DFT results

* beta-N4Si3 [P63/m], chromium dopant on a silicon site (CrSi), overall spin moment 3 μB when the defect charge is -1, 4 μB when it is -2: DD-r2SCAN (remark: such values missed their lab check) emission bandwidth at 0 K for electron capture by a center of charge -1 0.57 eV, 0 K emission peak width (FWHM) for capture of a VBM hole by the -2 charge state 0.59 eV
* wurtzite GaN, gallium antisite on the nitrogen site (GaN), overall spin moment 2 μB when the defect charge is 0, 1 μB when it is -1: HISS (remark: such values missed their lab check) 0 K emission peak width (FWHM) for capture of a VBM hole by the -1 charge state 0.40 eV
* monoclinic HfO2, rhenium dopant on a hafnium site (ReHf), overall spin moment 0 μB when the defect charge is +3, 1 μB when it is +2: DD-r2SCAN (remark: such values missed their lab check) emission bandwidth at 0 K for electron capture by a center of charge +3 0.53 eV
* α-quartz SiO2 [P3221], interstitial H next to interstitial O, net spin 1 μB at charge 0 and 0 μB at charge -1, in a metastable form at charge -1: DFT-HSE06 (remark: such values missed their lab check) emission bandwidth at 0 K for electron capture by a center of charge 0 0.81 eV, 0 K emission peak width (FWHM) for capture of a VBM hole by the -1 charge state 0.65 eV
* 4H-CSi, rhenium dopant on a silicon site (ReSi), quasi-cubic Si site, spin moment 1 μB in charge state +2 and 2 μB in charge state +1: DD-r2SCAN (remark: such values missed their lab check) emission bandwidth at 0 K for electron capture by a center of charge +2 0.41 eV
* β-Ga2O3 [C2/m], Te on O's site, on the O site with 3 Ga neighbours at a mean 1.91 Å, net spin 0 μB at charge +6 and 1 μB at charge +5, in a metastable form at charge +6: HISS (remark: it has rearranged away from the named sites; the same atoms are lower as another defect; one charge is never the lowest (negative U); an unsure charge correction; such values missed their lab check) emission bandwidth at 0 K for electron capture by a center of charge +6 0.53 eV
* GaInO4Zn [P2/m], indium–oxygen divacancy (VIn–VO), In and O sites in an ordered cation arrangement, the In site with 6 O neighbours (mean distance 2.19 Å), the O site with 3 In + 1 Zn (mean distance 2.12 Å), net moment of 1 μB in charge state 0 and 0 μB in charge state -1: HISS (remark: such values missed their lab check) emission bandwidth at 0 K for electron capture by a center of charge 0 0.53 eV
* HfZrO4 [Pc], Mn on Hf's site, net spin 4 μB at charge -1 and 5 μB at charge -2: DFT-HSE06 (remark: the host also self-traps holes; such values missed their lab check) 0 K emission peak width (FWHM) for capture of a VBM hole by the -2 charge state 0.55 eV
* zinc-blende InP [F-43m], indium vacancy (VIn), overall spin moment 1 μB when the defect charge is -2, 0 μB when it is -3: HISS (remark: such values missed their lab check) 0 K emission peak width (FWHM) for capture of a VBM hole by the -3 charge state 0.15 eV
* monoclinic O2Zr, cobalt dopant on a zirconium site (CoZr), overall spin moment 4 μB when the defect charge is -1, 3 μB when it is -2: HISS (remark: such values missed their lab check) emission bandwidth at 0 K for electron capture by a center of charge -1 0.58 eV
* c-Si, substitutional gallium paired with the carbon interstitial (Ga_Si–C_i), total spin moment of 1 μB in the 0 charge state and 0 μB in the -1 charge state, with a metastable structure in the 0 charge state: DFT-r2SCAN (remark: such values missed their lab check) emission bandwidth at 0 K for electron capture by a center of charge 0 0.11 eV, 0 K emission peak width (FWHM) for capture of a VBM hole by the -1 charge state 0.11 eV
* wurtzite AlN, silicon dopant on a nitrogen site (SiN), overall spin moment 3 μB when the defect charge is +2, 2 μB when it is +1: DFT-r2SCAN (remark: the spin is unsure; such values missed their lab check) emission bandwidth at 0 K for electron capture by a center of charge +2 0.50 eV